Calculated properties

* OsInO4 (space group P21/c, monoclinic): MACE-MPA-0 (machine-learned potential) (remark: without LO-TO splitting) highest optical phonon frequency at Γ 628 cm-1